DFT results

| Compound | Symmetry | Functional | Result |
|---|---|---|---|
| RbKAg2Br4 | I222 | HSE06 hybrid DFT | calculated VBM–CBM gap 2.58 eV |
| Sc3Zr3NiTe2 | P-62m | r2SCAN meta-GGA | Im ε_inter at ħω = 3 eV 13; Im ε_inter at ħω = 5 eV 10 |
| gamma-K5YbMo4O16 | - | r2SCAN meta-GGA | mean net atomic charge of K from Bader analysis 0.88 e; mean net atomic charge of Yb from Bader analysis 2.24 e; mean net atomic charge of Mo from Bader analysis 2.70 e; mean net atomic charge of O from Bader analysis -1.09 e |
| monoclinic Mg2TiTaN4 | P2/m, monoclinic | r2SCAN meta-GGA | elastic modulus c44 134 GPa; elastic modulus c55 133 GPa; elastic modulus c66 198 GPa; elastic modulus c15 10.1 GPa; elastic modulus c25 -10.7 GPa; elastic modulus c35 -1.3 GPa |
| rhombohedral Rb2NiPu3O12 | R-3m, rhombohedral | r2SCAN meta-GGA | E_hull 67 meV per atom; atomization energy per atom 5.07 eV atom⁻¹; density ρ 6.42 g/cm^3; energy of formation including the spin-orbit interaction -2.382 eV atom⁻¹ |
| triclinic SnCl2F2 | P-1, triclinic | r2SCAN+rVV10 | electron band mass 0.74 mₑ |
| orthorhombic Sc6RhAg5 | Cmmm, orthorhombic | r2SCAN meta-GGA | real relative permittivity (n² − k²) at 633 nm -3.3; imaginary part of the dielectric constant at a wavelength of 633 nm 7.0 |
| monoclinic Rb2Tl3AgBr6 | C2/m, monoclinic | r2SCAN+rVV10 | mean net atomic charge of Rb from Bader analysis 0.83 e; mean net atomic charge of Tl from Bader analysis 0.66 e; mean net atomic charge of Ag from Bader analysis 0.53 e; mean net atomic charge of Br from Bader analysis -0.69 e |
| monoclinic Sr2Ta2O7 | C2/m, monoclinic | r2SCAN meta-GGA | E_hull 109 meV per atom; atomization energy per atom 6.80 eV atom⁻¹; density ρ 5.50 g/cm^3; energy of formation including the spin-orbit interaction -3.219 eV atom⁻¹ |
| monoclinic Zr2Co2Si | C2/c, monoclinic | r2SCAN meta-GGA | width of the energy range where the principal components of Re ε differ in sign 0.00 eV; avg. Im ε_inter for λ from 800 to 2500 nm 45 |
| trigonal Cs2AgAlCl6 | P-3m1, trigonal | r2SCAN+rVV10 | electron band mass 0.43 mₑ |
| tetragonal BaAu2Sn2 | I4/mmm, tetragonal | r2SCAN meta-GGA | color coordinate L* 78; redness (a*) -1; b* -3; CIELAB chroma C* 3 |
| monoclinic In2S3 | P2_1/m, monoclinic | r2SCAN meta-GGA | mean net atomic charge of In from Bader analysis 1.39 e; mean net atomic charge of S from Bader analysis -0.93 e |
| C6H8Na2O11S2 | P-1 | r2SCAN+rVV10 | elastic modulus c11 56.8 GPa; elastic modulus c12 10.0 GPa; elastic modulus c13 13.3 GPa; elastic modulus c22 66.8 GPa; elastic modulus c23 17.7 GPa; elastic modulus c33 62.2 GPa |
| monoclinic Na3PuBr7 | Cm, monoclinic | r2SCAN+rVV10 | N_V (300 K) 2.5e+20 cm⁻³; spacing between the uppermost valence band and the next one of like spin 0.32 eV; depth of the opposite-spin valence-band top below the VBM 0.08 eV |
| Co3Ni12Ir | P4/mmm | r2SCAN meta-GGA | partial DOS of Co 3d states at E_F per eV and Co atom 1.08; partial DOS of Ni 3d states at E_F per eV and Ni atom 0.97; partial DOS of Ir 5d states at E_F per eV and Ir atom 0.95 |